{"compound": "CaMnBrCl5", "space_group": "P1", "method": "r2SCAN+rVV10", "electron effective mass [m₀]": 1.40}